* In3IrRh2Y3 in P-62m, No. 189: DFT-r2SCAN K0 110 GPa